Formula	Symmetry	System	Functional	Remark	Result
tetragonal hafnium silicate	No. 141	defect pair of a Si-on-Hf antisite and H at an interstitial site, charge state -1	r2SCAN	such values missed their lab check; the frozen core may make Si's shifts 10 to 20% too large	initial-state Si 2p binding-energy shift from the perfect crystal (one atom 0.7 Å from the defect's centre) -0.02 eV; initial-state Si 2p binding-energy shift from the perfect crystal (one atom 3.0 Å from the defect's centre, the lower in value of 2 sorts there) -0.76 eV; initial-state Si 2p binding-energy shift from the perfect crystal (one atom 3.0 Å from the defect's centre, the higher in value of 2 sorts there) -0.17 eV; initial-state Si 2p binding-energy shift from the perfect crystal (one atom 3.6 Å from the defect's centre) 0.17 eV; initial-state Si 2p binding-energy shift from the perfect crystal (one atom 3.7 Å from the defect's centre) -0.85 eV; initial-state Si 2p binding-energy shift from the perfect crystal (one atom 3.8 Å from the defect's centre) -0.85 eV
4H-silicon carbide	-	defect pair of substitutional As on the Si site and substitutional Ge on the Si site, 4H, q = +1, Si site with 4 C at 1.88–1.89 Å and Si site with 4 C at 1.89–1.90 Å	r2SCAN	such values missed their lab check	initial-state Si 2p binding-energy shift from the perfect crystal (one atom 3.5 Å from the defect's centre, the higher in value of 2 sorts there) 0.43 eV; initial-state Si 2p binding-energy shift from the perfect crystal (one atom 3.9 Å from the defect's centre) 0.29 eV; initial-state Si 2p binding-energy shift from the perfect crystal (mean over 2 atoms 4.1 Å from the defect's centre) 0.23 eV; initial-state Si 2p binding-energy shift from the perfect crystal (mean over 2 atoms 4.5 Å from the defect's centre) 0.22 eV